First-principles data

Formula & Symmetry & System & Method & E$_{vac}$ − E$_{CBM}$ [eV] \\
\hline
Gd2S3-type Sc2O3 & Pnma & (100) surface, 8.4 Å film & DFT (r2SCAN) & 3.50 \\
KRhF6 & - & (11-20) film, about 8 Å thick, with Br for the outermost F & DFT-PBEsol & 5.56 \\